First-principles data

With PBEsol, we obtain for monoclinic Rb₂ZrCl₄Br₂ [#12] a formation enthalpy of -1.95 eV per atom.
Calculations on Co substituting for Ag in NaAgO [Cmme] (1 in 8) with LDA (remark: doubtful: it includes the strain energy of another functional's geometry) yield an energy of substitution of 0.44 eV.
With HSE06, we obtain for silver-site gold (Au_Ag) in rhombohedral Ba₃Ag₂ intermetallic [#148] (1 out of 12) a mean density of states in a window of roughly ±0.4 eV centred on EF of 0.847 states/eV per atom.
With PBEsol, we obtain for the (100) surface of Cs2PtHgBr6 [I4/mmm] (7.8 Å film) a specific surface energy of 0.14 J/m².
Calculations on monoclinic CuSnSbSe₃ [#11] with SevenNet-0 (machine-learned potential) (remark: doubtful: it relaxed to a cell whose proportions differ from the given one's by over 8%) yield a formation enthalpy of -0.28 eV per atom.
Calculations on Cu2CrS4 [P-42m] with LDA yield a formation enthalpy of -0.47 eV per atom.
Calculations on a neutral scandium-on-selenium antisite (Sc_Se) (site 2 of 3) in monoclinic Sc₆Se₅S [#12] (supercell size: 36 atoms) with HSE06 yield a mean density of states in a window of roughly ±0.4 eV centred on EF of 0.378 states/eV per atom.
Calculations on monoclinic In₆P₂As₃Sb [#5] with HISS yield a calculated widest gap in the density of states around EF of 0.847 eV and a calculated ε(lowest unoccupied) − ε(highest occupied) of 0.847 eV.
Calculations on orthorhombic B₅P₂AsSb₂ [#44] with r2SCAN yield an atomic volume of 14.5 Å³ per atom.
With r2SCAN, we obtain for tetragonal lead tin sulfide Pb₇SnS₈ [#123] a calculated ε(lowest unoccupied) − ε(highest occupied) of 0.134 eV.
With PBEsol, we obtain for monoclinic AcHO₂ [#11] an atomic volume of 14.5 Å³ per atom.
Calculations on oxygen-site fluorine (F_O) (site 1 of 4) in triclinic potassium plumbite (K₂PbO₂) [#2] (1 out of 16) with r2SCAN (remark: doubtful: the result may have an error that comes from the set-up or the analysis) yield a largest local magnetic moment (spin contribution) of 0.079 μ_B.